r2SCAN predicts that β-MoMgO4 (C2/m, #12) has a highest phonon frequency ω_max of 1026 1/cm, a frequency of the uppermost LO branch as q → 0 of 1025 1/cm, a centroid of the phonon DOS of 400 1/cm, a Debye temperature from the mean lattice vibrational frequency of 766 K, a largest phonon band gap of 235 1/cm and a ZPE of 74.3 meV per atom. r²SCAN+rVV10 gives AgC12N2H8Cl (C2, #5) a highest phonon frequency ω_max of 3163 1/cm. r²SCAN+rVV10 gives Cs2SiAs2 (Ibam) a highest phonon frequency ω_max of 412 1/cm. r²SCAN+U gives delafossite CrAgO2 (R-3m, #166) a highest phonon frequency ω_max of 679 1/cm, a frequency of the uppermost LO branch as q → 0 of 679 1/cm, a centroid of the phonon DOS of 356 1/cm, a Debye temperature from the mean lattice vibrational frequency of 683 K, a largest phonon band gap of 0 1/cm and a ZPE of 66.2 meV per atom. r2SCAN gives chalcopyrite CdSiAs2 a highest phonon frequency ω_max of 408 1/cm, a frequency of the uppermost LO branch as q → 0 of 399 1/cm, a centroid of the phonon DOS of 196 1/cm, a Debye temperature from the mean lattice vibrational frequency of 375 K, a largest phonon band gap of 134 1/cm and a ZPE of 36.4 meV per atom. r2SCAN predicts that strontium copper titanium oxide (SrCu3Ti4O12) (Im-3, #204) has a highest phonon frequency ω_max of 746 1/cm, a centroid of the phonon DOS of 351 1/cm, a Debye temperature from the mean lattice vibrational frequency of 674 K, a largest phonon band gap of 101 1/cm, a ZPE of 65.3 meV per atom and a cv at 298 K of 0.585 J/g·K. r2SCAN gives strontium calcium oxide (SrCaO2) (P4/mmm, #123) a highest phonon frequency ω_max of 527 1/cm, a frequency of the uppermost LO branch as q → 0 of 527 1/cm, a centroid of the phonon DOS of 246 1/cm, a Debye temperature from the mean lattice vibrational frequency of 473 K, a largest phonon band gap of 0 1/cm and a ZPE of 45.8 meV per atom. r²SCAN+U+rVV10 gives thallium manganese chloride (TlMnCl3) (Pnma, #62) a highest phonon frequency ω_max of 274 1/cm, a frequency of the uppermost LO branch as q → 0 of 273 1/cm, a centroid of the phonon DOS of 132 1/cm, a Debye temperature from the mean lattice vibrational frequency of 254 K, a largest phonon band gap of 0 1/cm and a ZPE of 24.6 meV per atom. r2SCAN predicts that AgCuSe (Cmcm) (remark: may be too low, without LO-TO splitting) has a highest phonon frequency ω_max of 249 1/cm. r2SCAN predicts that C14 Be2Mo has a highest phonon frequency ω_max of 697 1/cm, a centroid of the phonon DOS of 416 1/cm, a Debye temperature from the mean lattice vibrational frequency of 797 K, a largest phonon band gap of 103 1/cm, a ZPE of 77.3 meV per atom and a cv at 298 K of 0.467 J/g·K. r²SCAN+U predicts that CoCaSi4O10 (Ccce, #68) has a highest phonon frequency ω_max of 1288 1/cm, a centroid of the phonon DOS of 496 1/cm, a Debye temperature from the mean lattice vibrational frequency of 951 K, a largest phonon band gap of 174 1/cm, a ZPE of 92.2 meV per atom and a cv at 298 K of 0.696 J/g·K. r²SCAN+rVV10 gives AuScTe2 (P-421m) a highest phonon frequency ω_max of 234 1/cm and a frequency of the uppermost LO branch as q → 0 of 233 1/cm. r2SCAN predicts that half-Heusler SnCoTa (F-43m, #216) has a highest phonon frequency ω_max of 316 1/cm, a frequency of the uppermost LO branch as q → 0 of 316 1/cm, a centroid of the phonon DOS of 185 1/cm, a Debye temperature from the mean lattice vibrational frequency of 355 K, a largest phonon band gap of 28 1/cm and a ZPE of 34.4 meV per atom. r2SCAN predicts that RuOF3 (P212121, #19) has a highest phonon frequency ω_max of 864 1/cm, a frequency of the uppermost LO branch as q → 0 of 864 1/cm, a centroid of the phonon DOS of 358 1/cm, a Debye temperature from the mean lattice vibrational frequency of 686 K, a largest phonon band gap of 95 1/cm and a ZPE of 66.5 meV per atom. r2SCAN gives Ba(O2)2 (P21/c) (remark: may be too low, without LO-TO splitting) a highest phonon frequency ω_max of 1235 1/cm. r²SCAN+rVV10 predicts that barium phosphide (BaP) (Pbca, #61) has a highest phonon frequency ω_max of 434 1/cm, a centroid of the phonon DOS of 149 1/cm, a Debye temperature from the mean lattice vibrational frequency of 287 K, a largest phonon band gap of 196 1/cm, a ZPE of 27.8 meV per atom and a cv at 298 K of 0.280 J/g·K.